Simulation summary

* reaction CH3NCH2* + O* → CH3NCH* + OH* on the Mo(321) surface: RPBE//rev-vdW-DF2 (remark: not checked against measurements) reaction energy relative to isolated adsorbed species, without coadsorbate interactions 0.25 eV
* H_i in a melt-quenched a-InGaZnO4 model, dT/dt = -3 K/ps during the quench, 168-atom sample no. 3, Fermi level at the conduction band minimum, against ½H2: HSE06 (relaxed in HSE06) (remark: a learned potential made the glass; the activation energy is too high, to judge by measurements) E_f + E_m (lowest formation energy, long-range migration barrier), q = +1 0.37 eV
* Langmuir–Hinshelwood step AlBr(a) + H(a) → Al(a) + HBr(a) on the Al-terminated (110) face of Al3Ti: optB88-vdW//rev-vdW-DF2 (remark: the same calculation in rev-vdW-DF2 missed its lab check; only an estimate, as no saddle converged) energy barrier measured from the isolated adsorbed reactants 1.87 eV
* SrHfO3 crystallized in a perovskite lattice, (001) film at -1% biaxial strain, space group P21/m, pseudocubic axes a ≤ b, single domain at 0 K and fixed strain: r2SCAN+rVV10 with PBEsol's Born charges and ε∞ (remark: not checked against measurements) isotropic average of the static dielectric tensor 26.2, zero-frequency dielectric constant for E ⊥ film plane 28.9, total (electronic + ionic) dielectric constant along a 24.2, static relative permittivity along the b axis 25.4, static permittivity parallel to the c axis 28.9
* HNMe2 adsorbed on Si(100)-(2×1), with one OH and one H on each dimer, and every OH on the same side of the row, coverage 0.85 per nm², intact: RPA+rSE@PBEsol//r2SCAN+rVV10 (remark: not checked against measurements) adsorption energy (negative if bound) -0.84 eV
* SiH3(NMe2) adsorbed on hydroxylated monoclinic HfO2(001), with 7.6 bridging OH per nm², coverage 0.95 per nm², intact: ωB97M-V//r2SCAN+rVV10 (remark: not checked against measurements; partly dissociated, with a bond stretched by over 18%) adsorption energy (negative if bound) -1.06 eV
* the aqueous cleavage of the Si-O bond of Si(OSi(OH)3)(OH)2-OSi(OH)3 (a cluster model of SiO2) by water, 3 further explicit waters, in pure water, associative path: LC-ωPBE-D3(BJ)/SMD//B3LYP-D4 (remark: this method missed its lab check; the change with temperature is unreliable) per-bond log10 TST rate (rate in s⁻¹) in water alone at T = 80 °C -0.1, per-bond log10 TST rate (rate in s⁻¹) in water alone at T = 160 °C 0.4
* the second transition state in the aqueous cleavage of the Si-H bond of Si(GeH3)F2-H (a cluster model of SiGe) by OH⁻, 3 further explicit waters, etchant at 1 mol/L, associative path; at this point: Si-H breaks: B3LYP-D4/C-PCM d(Si–H) for the bond to the leaving group 2.739 angstrom, imag. freq. (abs. value) 146 cm⁻¹
* β-Si3N4(0001), surface coverage 6.0 NH2 nm⁻² and 6.0 NH nm⁻², reaction N-AlMe2* + NH3 + NH3 → N-AlMe(NH2)* + CH4 + NH3 (co-reactant's ligand exchange; following N-H* + AlMe3 → N-AlMe2* + CH4; the grafted Al is bonded to one N and two NH2 of the surface), 1.50 nm² cell: r2SCAN+rVV10 (remark: other bonds change too) zero-point vibrational energy (ZPVE) correction to the reaction energy between separated reactants and separated products 0.00 eV
* clean ruthenium (0001) versus OH-terminated amorphous SiO2 (4.1 OH/nm²), initial uptake of RuO4 after the inhibitor butylphosphonic acid (100 Pa; a full layer wherever it stays), precursor at 10 Pa: transition-state theory on r2SCAN+rVV10 (no better than guessing on published processes) (remark: this method missed its lab check on sticking probabilities; first steps on ideal surfaces, not a film's selectivity; one patch of a glass that a learned potential made; the slab has a lower form; this approach missed its lab check on selectivity; uptake on Ru(0001) may be too low) lg of the substrate-to-substrate uptake rate ratio, Ru(0001) divided by SiO2, T = 250 °C 2.0
* amorphous SiO2 with 4.1 OH per nm², reaction O-H* + Hf(NO3)4 → O-Hf(NO3)3* + HNO3 at a full inhibitor layer of bis(dimethylamino)dimethylsilane (bound by SiMe2(NMe2)2 + H* → SiC4H12N* + C2H7N; 2.1 per nm²), less one molecule per cell,, 1.45 nm² cell, gas at 10 Pa: transition-state theory on rev-vdW-DF2//r2SCAN+rVV10 (remark: not checked against measurements; one patch of a glass that a learned potential made; the reference layer relaxed to a lower form; the slab has a lower form; with estimated vibrations) log10 of the net rate per site in s⁻¹ at 150 °C, ignoring competing reactions 0.6, log10 of the net rate per site in s⁻¹ at 250 °C, ignoring competing reactions 0.2, log10 of the net rate per site in s⁻¹ at 350 °C, ignoring competing reactions -0.3
* amorphous SiOₓ with x = 1.5 (modelled as Si44O66), reaction Si-O + H2O → Si-OH + H-O of one molecule with one Si-O bond, at one 1.64 Å bond picked as typical, with the attacked Si bonded to 4 O, and the leaving O to 2 Si at an angle of 124° to the bond: r2SCAN on r2SCAN+rVV10 geometries (remark: not checked against measurements; the glass is a bond-switching model) encounter complex energy relative to the infinitely separated molecule and glass -0.46 eV
* interstitial H near the interface of amorphous HfO2 on amorphous In3GaZn2O8, 0.8 Å into the amorphous In3GaZn2O8 from interface 2, bonded to 1 O at charge +1, bonded to 1 In at charge -1, Fermi level at the VBM of amorphous In3GaZn2O8, against H2 molecules: HSE06 (remark: one site in one model; not checked against measurements) E_f (q = +1) -2.96 eV, E_f (q = -1) 4.18 eV
* the gas-phase dissociative ionization e⁻ + IrCl2(NH2) → IrCl(NH2) + Cl⁺ + 2 e⁻: ωB97M-V//ωB97X-D3(BJ) (remark: not checked against measurements; includes a large, rough spin-orbit shift; a ground state's spin is unsure) thermochemical threshold at 0 K 16.07 eV
* the reaction AlCpCl2* → AlCpCl* + Cl* on Al-terminated RuAl(100): rev-vdW-DF2 aluminum-chlorine distance in the activated complex (bond being broken) 3.38 angstrom, TS imaginary mode frequency with a frozen slab (absolute value) 22 cm⁻¹, Bader charge on the adsorbate in the transition state (net) -0.62 e, ΔZPE‡ (forward) 0.00 eV
* the gas-phase dissociative electron attachment e⁻ + Si(OH)3(OEt) → Si(OH)2(OEt)⁻ + OH: CCSD(T)//ωB97X-D3(BJ) (remark: not checked against measurements) thermochemical threshold at 0 K 4.53 eV